hafnium nickel silicide HfNi4Si2 (space group P42/mnm, #136); DFT-r2SCAN; shear modulus of elasticity 90 GPa; Young's modulus E 235 GPa
cobalt aluminum oxide CoAl2O4 (space group P4122, #91); r2SCAN+U+rVV10; shear modulus of elasticity 115 GPa; Young's modulus E 295 GPa [measured: CoAl2O4 (Fd-3m): Young's modulus = 285 GPa (ceramic, 298 K, extrapolated to zero porosity)]
rubidium aluminum oxide RbAlO2 (space group I-42d, #122); DFT-r2SCAN; shear modulus of elasticity 30 GPa; Young's modulus E 79 GPa
Ti2Sb3S4 (space group P21/m, #11); r2SCAN+D4; shear modulus of elasticity 14 GPa; Young's modulus E 36 GPa
BiLaKSb3O11 (space group P23, #195); r2SCAN+U; shear modulus of elasticity 59 GPa; Young's modulus E 153 GPa
barium iridium silicide BaIrSi3 (space group I4mm, #107); DFT-r2SCAN; shear modulus of elasticity 57 GPa; Young's modulus E 146 GPa
CuGdGe24Si32P5H (space group P1, #1); DFT-r2SCAN; shear modulus of elasticity 57 GPa; Young's modulus E 138 GPa
Al3Ga8MgCa11Si12AsN36 (space group P1, #1); DFT-r2SCAN; shear modulus of elasticity 88 GPa; Young's modulus E 226 GPa
AuTa3C2Sb (space group P21/m, #11); DFT-PBEsol; shear modulus of elasticity 86 GPa; Young's modulus E 224 GPa
Ac2SbAs (space group R-3m, #166); r2SCAN+rVV10; shear modulus of elasticity 37 GPa; Young's modulus E 91 GPa
Cu2Te (space group C2/m); DFT-r2SCAN; shear modulus of elasticity 16 GPa; Young's modulus E 39 GPa
SiSe2 (space group Fdd2, #43); r2SCAN+D4; shear modulus of elasticity 14 GPa; Young's modulus E 35 GPa
RbLaO4C (space group P-6m2, #187); DFT-PBEsol; shear modulus of elasticity 33 GPa; Young's modulus E 85 GPa
nickel manganese aluminum oxide NiMnAl2O6 (space group P-1, #2); r2SCAN+U; shear modulus of elasticity 135 GPa; Young's modulus E 339 GPa
NaSr4GaAs2Te3 (space group P21/c); r2SCAN+rVV10; shear modulus of elasticity 25 GPa; Young's modulus E 62 GPa
Y2OsRh (space group Fm-3m); DFT-r2SCAN; shear modulus of elasticity 55 GPa; Young's modulus E 144 GPa